Calculated properties

Gallium on the silicon site (next to 2 Si, 3 Ti and 4 Zr) in ordered Zr₀.₅Ti₀.₅Si in Pmn2₁ (substituted fraction x = 1/16) was studied in DFT-PBEsol, where its mean density of states in a window of roughly ±0.4 eV centred on E_F equals 0.386 states/eV per atom. Within DFT-PBEsol, BaPd₂As₂ in P4/mmm is found to have a mean density of states in a window of roughly ±0.4 eV centred on E_F of 0.509 states/eV per atom.